GGA-PBE run on ordered Na0.5Li0.5Ba0.75Sr0.25H3 in P-4m2, No. 115 finished: energy of formation = -0.41 eV/atom